Calculated properties

| formula | space group | method | result |
|---|---|---|---|
| MnNi2Zn2 | C2/m, no. 12 | r²SCAN | closest Ni–Zn contact distance 2.50 Å; nearest-neighbour Zn–Zn distance 2.50 Å; closest Mn–Ni contact distance 2.52 Å |
| NaBaB5O9 | P21/c | r²SCAN | closest B–O contact distance 1.33 Å; closest Na–O contact distance 2.45 Å; closest Ba–O contact distance 2.63 Å |
| Cs3Cu2Cl7 | Ccce, no. 68 | r2SCAN+U+rVV10 | closest Cu–Cl contact distance 2.24 Å; closest Cs–Cl contact distance 3.46 Å |
| BaFe2In9 | P6/mmm | r²SCAN | closest Fe–In contact distance 2.57 Å; closest Ba–In contact distance 3.85 Å |
| Hf2CuAuGa2 | P3m1 | r²SCAN | closest Cu–Ga contact distance 2.49 Å; closest Au–Ga contact distance 2.53 Å; closest Hf–Cu contact distance 2.80 Å; closest Hf–Ga contact distance 2.83 Å |
| C29H33BNO2P | P1 | r2SCAN+rVV10 | closest P–N contact distance 1.66 Å |
| Nb6FeRu | I4/mmm, no. 139 | r²SCAN | closest Nb–Fe contact distance 2.76 Å; closest Nb–Ru contact distance 2.76 Å; nearest-neighbour Nb–Nb distance 2.81 Å |
| RbLiUS3 | Cmcm | r2SCAN+rVV10 | closest Li–S contact distance 2.39 Å; closest U–S contact distance 2.72 Å; closest Rb–S contact distance 3.35 Å |
| Ni12Pt2Si7 | P-6, no. 174 | r²SCAN | closest Ni–Si contact distance 2.24 Å; closest Pt–Si contact distance 2.64 Å |
| Ba2CuAl | R3m | r2SCAN+rVV10 | closest Cu–Al contact distance 2.60 Å; closest Ba–Al contact distance 3.41 Å; closest Ba–Cu contact distance 3.41 Å |
| elpasolite K2NaAlH6 | - | r²SCAN | closest Al–H contact distance 1.76 Å; closest Na–H contact distance 2.26 Å; closest K–H contact distance 2.85 Å |
| RbZnInCl6 | P-31c | r2SCAN+rVV10 | closest Zn–Cl contact distance 2.46 Å; closest In–Cl contact distance 2.52 Å; closest Rb–Cl contact distance 3.23 Å |